ωB97X-D3(BJ) run on gaseous CdO⁻, doublet, anion of: cadmium monoxide finished: Cd-O distance = 2.032 Å